compound; space group; case; functional; result
Ga₅InSb₆; No. 146; -2% biaxial strain in the (0001) plane; r2SCAN meta-GGA; "energy relative to the unstrained structure 9.544 meV per atom; mean in-plane stress (negative in compression) -2.668 GPa"
RbO2Cl; Cmcm; +1% biaxial strain in the (001) plane; DFT (PBEsol); "energy relative to the unstrained structure 0.442 meV per atom; mean in-plane stress (negative in compression) 0.354 GPa"
rock-salt TiN; Fm-3m; -2.4% biaxial strain in the (111) plane; MEAM (force field); "energy relative to the unstrained structure 20.12 meV per atom; mean in-plane stress (negative in compression) -14.97 GPa"
Ba₂OTe; No. 129; +4.5% shear strain between [001] and [100]; PET-OMAD-S (machine-learned potential); "energy relative to the unstrained structure 2.156 meV per atom; shearing stress 0.477 GPa"
CrSnO2; P63/mmc; +1.5% biaxial strain in the (11-20) plane, other dimensions held; PET-OMat-S (machine-learned potential); "energy relative to the unstrained structure 6.284 meV per atom; mean in-plane stress (negative in compression) 4.492 GPa"
AlB2-type HfB₂; -; +0.75% biaxial strain in the (10-10) plane; PET-MAD-S 1.6 (machine-learned potential); "energy relative to the unstrained structure 1.685 meV per atom; mean in-plane stress (negative in compression) 3.601 GPa"
Zr₂Mg₃; No. 166; +2% biaxial strain in the (0001) plane; EAM (force field); "energy relative to the unstrained structure 7.203 meV per atom; mean in-plane stress (negative in compression) 2.376 GPa"
δ-TaNO; -; -1.5% biaxial strain in the (001) plane; MS0; "energy relative to the unstrained structure 7.316 meV per atom; mean in-plane stress (negative in compression) -5.562 GPa"
GaCd₂AgTe₄; No. 121; -0.5% biaxial strain in the (001) plane; r2SCAN meta-GGA; "energy relative to the unstrained structure 0.222 meV per atom; mean in-plane stress (negative in compression) -0.219 GPa"
Li₂KCs₃P₂; No. 6; +3.38% shear strain between [001] and [010]; PET-OMAD-S (machine-learned potential); "energy relative to the unstrained structure 0.999 meV per atom; shearing stress 0.290 GPa"
AlInSb₂; No. 115; +1.6% biaxial strain in the (001) plane, other dimensions held; r2SCAN meta-GGA; "energy relative to the unstrained structure 5.541 meV per atom; mean in-plane stress (negative in compression) 1.664 GPa"
CaAgRhH6; F-43m; +1.5% uniaxial strain along [001]; r2SCAN meta-GGA; "energy relative to the unstrained structure 0.490 meV per atom; stress along the uniaxial loading direction (positive for tension) 1.092 GPa"
CuBC₄N₄; No. 215; -4.5% uniaxial strain along [001]; optB88-vdW; "energy relative to the unstrained structure 1.093 meV per atom; stress along the uniaxial loading direction (positive for tension) -0.408 GPa"
Li3NbO4; I4/mmm; -0.75% biaxial strain in the (110) plane; DFT-LDA; "energy relative to the unstrained structure 1.077 meV per atom; mean in-plane stress (negative in compression) -2.029 GPa"
Cu₂AgPd₃; No. 164; +2.4% shear strain between [11-20] and [0001]; EAM (force field); "energy relative to the unstrained structure 0.910 meV per atom; shearing stress 0.848 GPa"
chalcopyrite MgGeP₂; -; +2.4% uniaxial strain along [001], other dimensions held; DFT-LDA; "energy relative to the unstrained structure 3.142 meV per atom; stress along the uniaxial loading direction (positive for tension) 1.995 GPa"
Rb₃CsTeHI; No. 44; +3% shear strain between [100] and [010]; PBEsol+D3; "energy relative to the unstrained structure 0.762 meV per atom; shearing stress 0.200 GPa"
InAgTe₂; No. 122; -0.8% biaxial strain in the (100) plane; MACE-MPA-0 (machine-learned potential); "energy relative to the unstrained structure 0.430 meV per atom; mean in-plane stress (negative in compression) -0.247 GPa"
HgZnCd₂Be₂S₆; No. 8; +2.25% shear strain between [100] and [010]; BEEF-vdW; "energy relative to the unstrained structure 0.551 meV per atom; shearing stress 0.365 GPa"
Sc₂O₂S; No. 164; -1.5% uniaxial strain along [0001]; N12; "energy relative to the unstrained structure 1.976 meV per atom; stress along the uniaxial loading direction (positive for tension) -2.930 GPa"
Al₂InScN₄; No. 115; +2.4% biaxial strain in the (100) plane; DFT (PBEsol); "energy relative to the unstrained structure 14.43 meV per atom; mean in-plane stress (negative in compression) 7.681 GPa"
Ga₂PAs; No. 156; +1% biaxial strain in the (0001) plane, other dimensions held; r2SCAN meta-GGA; "energy relative to the unstrained structure 2.530 meV per atom; mean in-plane stress (negative in compression) 1.982 GPa"
MgHgSn2P4; I-4; -0.8% uniaxial strain along [001]; vdW-DF-cx; "energy relative to the unstrained structure 0.228 meV per atom; stress along the uniaxial loading direction (positive for tension) -0.353 GPa"
open-framework Si (Si24); -; +3.38% shear strain between [010] and [001]; DFT (PBEsol); "energy relative to the unstrained structure 2.577 meV per atom; shearing stress 1.133 GPa"
HfSnPt2Se8; P2/m; +1.2% uniaxial strain along [100]; MACE-MPA-0+D3(BJ) (machine-learned potential); "energy relative to the unstrained structure 0.694 meV per atom; stress along the uniaxial loading direction (positive for tension) 0.805 GPa"
GeS₂; No. 152; +1.5% biaxial strain in the (0001) plane; optB88-vdW; "energy relative to the unstrained structure 2.102 meV per atom; mean in-plane stress (negative in compression) 0.931 GPa"
beta-Si₃N₄; -; +3.38% shear strain between [0001] and [11-20]; GFN1-xTB (tight binding); "energy relative to the unstrained structure 2.889 meV per atom; shearing stress 2.415 GPa"
zincblende SiGe; No. 216; +1% uniaxial strain along [110], other dimensions held; rSCAN; "energy relative to the unstrained structure 1.167 meV per atom; stress along the uniaxial loading direction (positive for tension) 1.736 GPa"
Ge3Si; P-4m2; -1.5% uniaxial strain along [001]; r2SCAN-L; "energy relative to the unstrained structure 2.856 meV per atom; stress along the uniaxial loading direction (positive for tension) -2.045 GPa"
1T-HfS₂; No. 164; -0.75% uniaxial strain along [11-20]; r2SCAN+D3(BJ); "energy relative to the unstrained structure 0.636 meV per atom; stress along the uniaxial loading direction (positive for tension) -1.130 GPa"
AlScN₂; No. 156; -1.5% uniaxial strain along [11-20]; OFR2; "energy relative to the unstrained structure 1.629 meV per atom; stress along the uniaxial loading direction (positive for tension) -2.791 GPa"
Bi₂Se₂IBr; No. 6; +0.8% uniaxial strain along [001]; DFT-LDA; "energy relative to the unstrained structure 0.192 meV per atom; stress along the uniaxial loading direction (positive for tension) 0.258 GPa"